crystal & symmetry & case & functional & remark & result \\
\hline
α-cristobalite SiO$_{2}$(101) slab with single (Q3) silanols at a coverage of 4.9 nm⁻² & - & N atom (in C8H23HfN4; bonded to H, N and Hf; accepting an H bond from O) of the adsorbed product of the step O-Hf(NEtMe)3* + Me2NNH2 → O-Hf(NEtMe)2(NHNMe2)* + HNEtMe (earlier: Hf(NEtMe)4 binds at O-H and loses NEtMe as HNEtMe), surface concentration Γ = 0.61 nm⁻² & HSE06 ΔSCF on r2SCAN+rVV10 geometries & its lab check passed, but had no case like this; the product may have lower forms & binding energy E$_{b}$ of the nitrogen 1s level with respect to the vacuum level of the surface without adsorbates (calibrated to one measured line) 403.75 eV \\
sinoite (disilicon dinitride oxide) & - & B on the Si site, lowest-energy configuration for each charge state & r²SCAN & not checked against measurements & (0/−1) charge transition level above the VBM 0.60 eV; pressure dependence of the (0/-1) level above E$_{V}$, d(E$_{T}$ − E$_{V}$)/dP 19 meV/GPa; pressure coefficient of E$_{C}$ − ε(0/-1) 47 meV/GPa \\
alpha-SnO & P4/nmm & B on O's site & r2SCAN+rVV10 & this charge state isn't settled & on-site magnetic moment of B in the +2 charge state, integrated over the PAW sphere 0.10 μ_B \\
amorphous HfO2 with 6.7 OH per nm² & - & reaction HfCl4 → HfCl3* + Cl* at a full inhibitor layer of 2,2,6,6-tetramethyl-3,5-heptanedione (enol) (bound by Hthd + OH* → C11H19O2* + H2O; 1.7 per nm²), less one molecule per cell,, 1.19 nm² cell, gas at 10 Pa & transition-state theory on r2SCAN+rVV10 & not checked against measurements; one patch of a glass that a learned potential made; the product can fall back, so it assumes a further step that takes 1 s; with estimated vibrations & base-10 logarithm of the per-site net rate in s⁻¹ at 150 °C, assuming no competing reactions 1.3; base-10 logarithm of the per-site net rate in s⁻¹ at 250 °C, assuming no competing reactions 1.2; base-10 logarithm of the per-site net rate in s⁻¹ at 350 °C, assuming no competing reactions 1.2 \\
CCHCHCC(C)O adsorbed on Ir(111) & - & - & rev-vdW-DF2 & - & net Bader charge of the adsorbate -0.79 e; ΔWF on adsorption, 1.03 nm² per adsorbate -0.11 eV; highest harmonic vibrational frequency of the adsorbate 3101 cm^-1 \\
aqueous-phase hydrolysis of the Sn-O linkage by H$_{3}$O⁺ in the Sn(OH)$_{2}$F-OSn(OH)$_{3}$ cluster representing SnO$_{2}$ & - & reactants plus 3 explicit H2O, etchant conc. 1 M, hydrolysis route & ωB97M-V/SMD//B3LYP-D4 & this method missed its lab check; includes the metal's uptake of water; the metal may hold too few waters; forms with a further bridge, which can be much lower, were left out & electronic energy of the reactant complex relative to the isolated reactants -182.0 kJ/mol; E$_{el}$(TS) − ΣE_el(isolated reactants) for Sn–O cleavage -136.7 kJ/mol; product complex (PC) electronic energy relative to infinitely separated reactants -162.4 kJ/mol \\
hydrogenated amorphous silicon nitride (SiN:H) with 20% H (modelled as Si44N62H26) & - & one H2O molecule & PBE0-D3(BJ) on r2SCAN+rVV10 geometries & not checked against measurements; the glass is a bond-switching model; for the intact gas, which may also react with the glass; may be too low, as a cell with no path isn't counted; in some cells the gas reacts beyond the saddle & median E$_{a}$ for permeation (highest transition state on the easiest route through the glass vs. the free gas, n = 4 cells) 1.28 eV; energy barrier for diffusion along the easiest path through the glass (highest point minus lowest-energy site, median of 4 supercells) 1.99 eV \\
Si$_{0.5}$Ge$_{0.5}$(100)-(2×1) with one Cl per dimer atom & - & etch step (*Ge)GeCl3 → *GeCl + GeCl2(g) (GeCl2 leaving; once the site has reacted with 2 Cl2), site with one Ge initially bonded to three Cl (2.17, 2.17, 2.18 Å) and one Ge (2.57 Å), cell area 1.22 nm² & r2SCAN+rVV10 & includes the strain of a crowded layer; one random arrangement of the alloy & zero-point-energy contribution to the activation barrier -0.03 eV; zero-point contribution to ΔE$_{rxn}$ to the separated products -0.05 eV \\
amorphous In-Ga-Zn oxide (In:Ga:Zn = 1:2:1) & - & O atom (bonded to 1 In and 2 Ga at 1.85 to 2.06 Å), defect-free, quenched sample 2 & LAK on r2SCAN geometries & such values missed their lab check; a learned potential made the glass & C_Q(¹⁷O) 5.60 MHz \\
TaN(10$\bar{1}$1) surface reaction TaBr$_{3}$* → TaBr$_{2}$* + Br* (ε phase, N-terminated slab) & - & - & rev-vdW-DF2 & this method missed its lab check & barrier height from the adsorbed reactant to the transition state 0.19 eV \\
monoclinic La5 Ru2 & #15 & r2SCAN-relaxed structure, b < c < a & HSE06 + Boltzmann transport with a constant mean free path & the same calculation in r2SCAN missed its lab check & Hall carrier concentration n$_{H}$ at 295 K (from the magnitude of the mean R$_{H}$) 3.21 ×10²² cm⁻³; Hall mobility at 295 K normalized to a 1 nm mean free path 0.640 cm²/(V s) \\
F + As system (two neutral atoms in free space) & - & lowest electronic state found, head-on collision, vs. center-of-mass energy & scalar-relativistic MP2 & not checked against measurements; less sure, as one determinant describes the pair poorly & distance of closest approach r$_{0}$ at E = 3000 eV 0.2736 Å \\
splitting of chemisorbed CHNH into adsorbed CNH and a hydrogen adatom on Si-terminated Mo$_{5}$Si$_{3}$(110) & - & - & rev-vdW-DF2 & not checked against measurements & reaction energy with each species adsorbed separately 0.39 eV \\
4H-SiC & P63mc & As on Si's site next to interstitial C, 4H polytype, charge 0, spin 1/2, on the hexagonal site of Si, about Cs symmetry, nucleus: Si with 5 C at 1.91 to 2.10 Å, 1.98 Å from the atom with the most spin & PBEsol on HSE06 geometries & - & Voronoi spin population of the atom 0.002 electrons \\
O-precovered Ru(0001) (0.25 ML, hcp sites, 2×2) & - & surface Ru atom (bonded to 9 Ru, and to Cl of the adsorbate; 1.2 Å below the adsorbate-free surface's top heavy atom; one of 2 alike) beside intact adsorbed MoO2Cl2, surface concentration Γ = 0.99 nm⁻² & PBEsol ΔSCF on r2SCAN+rVV10 geometries & its lab check passed, but had no case like this; at best metastable, as a reacted form is lower & E$_{B}$(Ru 3d5/2) (E$_{F}$ = 0, calibrated to one experimental line) 279.76 eV; XPS chemical shift of Ru 3d5/2 from the substrate component -0.23 eV \\
reaction Al(N(CH3)2)(EtCp)* → Al(N(CH3)2)* + (EtCp)* on Al/Co-terminated CoAl(110) & - & - & r2SCAN+rVV10//rev-vdW-DF2 & this method puts whole depositions too far uphill; the slab's lower magnetic state isn't used & reaction energy with each species adsorbed separately -0.04 eV \\
gas-phase reaction Al(acac)I2 → Al(CH3C(O)CHC(CH2)O)I2 + H & - & acac: acetylacetonate & CCSD(T)//PBE0-D3(BJ) & not checked against measurements & reaction enthalpy at 298 K 393.9 kJ/mol \\
gas-phase fragmentation of precursor ion HNiPr$_{2}$⁺ to product ion CH$_{3}$CHNHCH(CH$_{3}$)$_{2}$⁺ and neutral CH$_{3}$ & - & parent molecule: diisopropylamine & ωB97M-V//ωB97X-D3(BJ) & not checked against measurements & D(0 K) 0.77 eV \\
reaction Mo(CH3C(CH2)(CH3)N)((CH3)3CN)(N(CH3)2)2* → Mo((CH3)3CN)(N(CH3)2)2* + CH3C(CH2)(CH3)N* on Mo(111) & - & - & RPBE//rev-vdW-DF2 & further bonds break past the saddle & barrier height from the adsorbed reactant to the transition state 0.08 eV \\
Sn-substitutional C in freestanding ML 1T-SnS$_{2}$ & - & - & r2SCAN+rVV10 & not checked against measurements & formation energy when neutral (from graphite and α-Sn) 4.72 eV \\
wurtzite GaN doped with 50% Sc on the cation sites & - & (0001)-oriented film at +1% biaxial strain, single Ga$_{24}$Sc$_{24}$N$_{48}$ special quasirandom structure, monodomain & r2SCAN+rVV10 & not checked against measurements & piezoelectric coefficient e$_{33}$ 3.26 C/m2; piezoelectric coefficient e$_{31}$ -0.63 C/m2; piezoelectric coefficient e$_{15}$ -0.14 C/m2; effective thin-film piezoelectric coefficient e$_{31}$,f -3.79 C/m2 \\
gaseous HfCl4(NHMe2) & - & name: tetrachloro(dimethylamine)hafnium & binary-encounter-Bethe (BEB) theory on Hartree-Fock orbitals with an ωB97M-V threshold & not checked against measurements; Hartree-Fock's electronic state may differ from DFT's & total electron-impact ionization cross section at 100 eV 22.4 Å²; total electron-impact ionization cross section at 200 eV 17.7 Å²; total electron-impact ionization cross section at 500 eV 10.3 Å²; total electron-impact ionization cross section at 1000 eV 6.23 Å² \\
gaseous ZrMeF2 & - & name: difluoro(methyl)zirconium & ωB97X-D3(BJ) & - & net Hirshfeld charge on the Zr atom 0.78 e; Hirshfeld fragment charge of the CH3 ligand -0.20 e; per-atom F Hirshfeld charge -0.29 e; Hirshfeld spin population on the Zr atom 0.96; Hirshfeld spin population ρ$_{s}$(CH₃) 0.02; Hirshfeld spin density on each fluorine atom 0.01 \\
Ce-alloyed polar Pca2₁ Hf$_{0.5}$Zr$_{0.5}$O$_{2}$ with Ce on 6.25% of cation sites & - & (111) layer under equibiaxial strain of -2%, one Hf$_{15}$Zr$_{15}$Ce$_{2}$O$_{64}$ special quasi-random cell, domain-wall-free switching through Pbcm with oxygen displaced across the cation layers & PBEsol & not checked against measurements & barrier height for polarization switching 131.7 meV per formula unit; ΔE(reversed − initial), same dopant site occupancy 5.9 meV per formula unit; ferroelectric polarization P$_{s}$ along c, half of the total reversal 2P_s 66.9 μC/cm² \\